Calculated properties

1. Li2Cu3Se4O14 in C2/c, No. 15: r²SCAN r.m.s. amplitude of vibration of lithium parallel to the a axis at 298 K 0.129 Å, b-axis RMS displacement of Li at 298 K 0.122 Å, root mean square atomic displacement (Li, ∥ c, 298 K) 0.131 Å, r.m.s. amplitude of vibration of copper parallel to the a axis at 298 K 0.097 Å, b-axis RMS displacement of Cu at 298 K 0.093 Å, root mean square atomic displacement (Cu, ∥ c, 298 K) 0.124 Å
2. γ-CuMoO4 in P-1: r²SCAN r.m.s. amplitude of vibration of oxygen parallel to the a axis at 298 K 0.096 Å, b-axis RMS displacement of O at 298 K 0.113 Å, root mean square atomic displacement (O, ∥ c, 298 K) 0.109 Å
3. Sr2Si5N8 in Pmn2_1, No. 31: r²SCAN r.m.s. amplitude of vibration of nitrogen parallel to the a axis at 298 K 0.081 Å, b-axis RMS displacement of N at 298 K 0.074 Å, root mean square atomic displacement (N, ∥ c, 298 K) 0.081 Å
4. Y3MnGaS7 in P63: r²SCAN root mean square atomic displacement (Y, ∥ c, 298 K) 0.092 Å, rms vibrational amplitude of yttrium in a direction perpendicular to c at 298 K 0.092 Å, root mean square atomic displacement (Mn, ∥ c, 298 K) 0.094 Å, rms vibrational amplitude of manganese in a direction perpendicular to c at 298 K 0.101 Å, root mean square atomic displacement (Ga, ∥ c, 298 K) 0.077 Å, rms vibrational amplitude of gallium in a direction perpendicular to c at 298 K 0.092 Å
5. BaLa2Cr2O7 in I4/mmm: r2SCAN+U root mean square atomic displacement (O, ∥ c, 298 K) 0.079 Å, rms vibrational amplitude of oxygen in a direction perpendicular to c at 298 K 0.085 Å
6. Cd2SeS in P-4m2, No. 115: r2SCAN+rVV10 root mean square atomic displacement (Cd, ∥ c, 298 K) 0.147 Å, rms vibrational amplitude of cadmium in a direction perpendicular to c at 298 K 0.146 Å, root mean square atomic displacement (Se, ∥ c, 298 K) 0.130 Å, rms vibrational amplitude of selenium in a direction perpendicular to c at 298 K 0.132 Å, root mean square atomic displacement (S, ∥ c, 298 K) 0.132 Å, rms vibrational amplitude of sulfur in a direction perpendicular to c at 298 K 0.127 Å
7. Cs3(HSeO4)(SeO4) in P21/m: r²SCAN r.m.s. amplitude of vibration of cesium parallel to the a axis at 298 K 0.168 Å, b-axis RMS displacement of Cs at 298 K 0.145 Å, root mean square atomic displacement (Cs, ∥ c, 298 K) 0.159 Å, r.m.s. amplitude of vibration of hydrogen parallel to the a axis at 298 K 0.159 Å, b-axis RMS displacement of H at 298 K 0.188 Å, root mean square atomic displacement (H, ∥ c, 298 K) 0.226 Å
8. Fe3P2O10H2 in P2_1/c, No. 14: r2SCAN+U r.m.s. amplitude of vibration of iron parallel to the a axis at 298 K 0.073 Å, b-axis RMS displacement of Fe at 298 K 0.076 Å, root mean square atomic displacement (Fe, ∥ c, 298 K) 0.076 Å, r.m.s. amplitude of vibration of hydrogen parallel to the a axis at 298 K 0.147 Å, b-axis RMS displacement of H at 298 K 0.162 Å, root mean square atomic displacement (H, ∥ c, 298 K) 0.145 Å